DFT results

HF adsorbed on H-terminated 4H-SiC(000-1), with one H on each top C atom, molecular adsorption, coverage 1.02 nm⁻² by HSE06-D3//r2SCAN+rVV10 (remark: not checked against measurements) → E_ad (negative values indicate attraction to the surface) -0.18 eV
Ni(111) slab with adsorbed atomic I by RPBE//rev-vdW-DF2 (remark: the same calculation in rev-vdW-DF2 missed its lab check) → adsorption energy, with more negative values meaning stronger binding -2.49 eV, reaction energy of formation from gaseous HI and gaseous H2 -1.46 eV
MeSH adsorbed on a free monolayer of MoS2, molecular adsorption, coverage 0.72 nm⁻² by rev-vdW-DF2//r2SCAN+rVV10 (remark: not checked against measurements) → E_ad (negative values indicate attraction to the surface) -0.28 eV
N,N'-diisopropylformamidine adsorbed on hydroxylated α-Al2O3(0001), with 15.3 bridging OH per nm², coverage 0.73 per nm², intact by RPBE-D3//r2SCAN+rVV10 (remark: not checked against measurements) → E_ad (negative values indicate attraction to the surface) -1.08 eV
InMe3 adsorbed on α-cristobalite SiO2(101) with 4.9 single silanols per nm², molecular adsorption, coverage 0.61 nm⁻² by r2SCAN+rVV10 (remark: this method missed its lab check) → E_ad (negative values indicate attraction to the surface) -0.87 eV
HNMe2 adsorbed on hydroxylated monoclinic HfO2(-111), with 2.3 terminal OH and 2.3 bridging OH per nm², molecular adsorption, coverage 0.76 nm⁻² by RPBE-D3//r2SCAN+rVV10 (remark: not checked against measurements) → E_ad (negative values indicate attraction to the surface) -1.34 eV
SiH2(NHtBu)2 adsorbed on Si(100)-(2×1), with one F on each dimer atom, coverage 0.42 per nm², intact by RPBE-D3//r2SCAN+rVV10 (remark: not checked against measurements) → E_ad (negative values indicate attraction to the surface) -0.46 eV
AlHMe2 adsorbed on hydroxylated monoclinic ZrO2(-111), with 4.5 bridging OH per nm², molecular adsorption, coverage 0.75 nm⁻² by ωB97M-V//r2SCAN+rVV10 (remark: not checked against measurements; counts from the monomer, though the vapour can be largely dimers; a bond of the surface opens) → E_ad (negative values indicate attraction to the surface) -2.67 eV
c-C(CH3)CH2CH2CH2CH/Ir(211) by rev-vdW-DF2 (remark: this method missed its lab check) → adsorption energy, with more negative values meaning stronger binding -2.24 eV, reaction energy of formation from gaseous CH4 and gaseous H2 3.01 eV
ZnMe2 adsorbed on bare NiSi(010), in the setting Pnma, whose b is the shortest axis, molecular adsorption, coverage 0.89 nm⁻² by r2SCAN+rVV10 (remark: not checked against measurements; the thin slab distorts; the surface is metastable, as it has a lower form; at best metastable, as a reacted form is lower in r2SCAN+rVV10) → E_ad (negative values indicate attraction to the surface) -1.04 eV
CH3CHCH2* on Al/Ni-terminated NiAl(110) by rev-vdW-DF2 (remark: this method missed its lab check) → adsorption energy, with more negative values meaning stronger binding -0.42 eV, reaction energy of formation from gaseous CH4 and gaseous H2 2.42 eV
Mo(NMe2)4 adsorbed on bare RuO2(110), molecular adsorption, coverage 0.85 nm⁻² by r2SCAN+rVV10 (remark: this method missed its lab check; the slab's magnetism is unchecked; the slab's magnetism is probably much exaggerated; at best metastable, as a reacted form is lower in r2SCAN+rVV10) → E_ad (negative values indicate attraction to the surface) -4.43 eV